Computed values

r²SCAN gives Ti3TaSi4 (Pmmm) a formation energy of -0.4 eV per atom.
GGA-PBEsol gives CaTiFe4 (F-43m) (remark: doubtful) a formation energy of 0.1 eV per atom.
GGA-PBE gives Ru3PtNi3Ge4 (P3m1) (remark: doubtful: it includes the strain energy of another functional's geometry) a formation energy of -0.1 eV per atom.
GGA-PBEsol predicts that Pt3Ag2Cu7 (P-4m2) has a formation energy of -0.1 eV per atom.
SevenNet-0 (machine-learned potential) gives Be12Cr (I4/mmm) a formation energy of -0.1 eV per atom.
PET-OMat-S (machine-learned potential) gives Ga3NP2 (P3m1) a formation energy of -0.2 eV per atom.
GGA-PBEsol gives Cu2ZnSiO4 (P-3m1) a formation energy of -1.1 eV per atom.
LDA predicts that Sb4S3Te3 (Immm) has a formation energy of 0.0 eV per atom.
LDA predicts that WTiS2Se2 (P-6m2) (remark: doubtful: it includes the strain energy of another functional's geometry) has a formation energy of -1.0 eV per atom.
revTPSS predicts that FeCoB2 (P21/m) (remark: doubtful: it includes the strain energy of another functional's geometry) has a formation energy of -0.4 eV per atom.
PBE+D3 predicts that LiSiH3O3 (Pna21) (remark: doubtful: it includes the strain energy of another functional's geometry) has a formation energy of -1.4 eV per atom.
GGA-PBE predicts that TaSiC2 (P3m1) (remark: doubtful: it includes the strain energy of another functional's geometry) has a formation energy of 0.0 eV per atom.
LDA gives B2NP (P-6m2) a formation energy of 0.0 eV per atom.
vdW-DF gives Li3Mg2Bi2 (C2/m) a formation energy of -0.2 eV per atom.
LAK gives Zn2Ni3O5 (R-3m) (FM state) (remark: doubtful: it includes the strain energy of another functional's geometry) a formation energy of -1.5 eV per atom.
GGA-PBEsol predicts that Ba2RuTiO6 (P4/mmm) has a formation energy of -2.6 eV per atom.
GGA-PBEsol predicts that TiWAl6 (C2/m) has a formation energy of -0.3 eV per atom.
GGA-PBEsol predicts that SrZrC4 (C2/m) has a formation energy of 0.0 eV per atom.
GGA-PBE gives ZrTi2O6 (C2) a formation energy of -3.1 eV per atom.
PET-OMat-S (machine-learned potential) gives Ge2Sc2S2Te3 (Cm) a formation energy of -0.8 eV per atom.
GGA-PBEsol predicts that Ga4NP2Sb (P-4m2) (remark: doubtful: it includes the strain energy of another functional's geometry) has a formation energy of -0.2 eV per atom.
r²SCAN gives W2MoO9 (Cmmm) (remark: doubtful: it includes the strain energy of another functional's geometry) a formation energy of -2.2 eV per atom.
PW91 gives PbSn (R-3m) (remark: doubtful: it includes the strain energy of another functional's geometry) a formation energy of 0.0 eV per atom.
vdW-DF-cx predicts that hexagonal Sb2Ge2Te5 (remark: doubtful: it includes the strain energy of another functional's geometry) has a formation energy of -0.1 eV per atom. Experiment gives Sb2Ge2Te5 (P-3m1) a formation enthalpy of -96.16 kJ/mol (layered tetradymite-like, 298 K, silver-saturated, extrapolated from 455-505 K, EMF of galvanic cells).
revPBE gives 4H-GeC (P63mc) (started as P63mc (form 1)) (remark: doubtful: it includes the strain energy of another functional's geometry) a formation energy of 0.5 eV per atom.
GGA-PBE predicts that NiCu5 (P-3m1) (remark: doubtful: it includes the strain energy of another functional's geometry) has a formation energy of 0.0 eV per atom.
GGA-PBEsol predicts that ScInN2 (P-3m1) (remark: doubtful: it includes the strain energy of another functional's geometry) has a formation energy of -1.0 eV per atom.
r²SCAN gives Ca2OsO4 (Cmce) a formation energy of -2.3 eV per atom.
WC predicts that BiRuFe2O6 (R3) (remark: doubtful: it includes the strain energy of another functional's geometry) has a formation energy of -1.1 eV per atom.
optB88-vdW gives BaPbZr2O6 (P4/mmm) (remark: doubtful: it includes the strain energy of another functional's geometry) a formation energy of -3.2 eV per atom.
WC gives PNb2VO10 (Pm) (remark: doubtful: it includes the strain energy of another functional's geometry) a formation energy of -2.3 eV per atom.
GGA-PBEsol predicts that Zn3SeTe2 (P-3m1) has a formation energy of -0.2 eV per atom.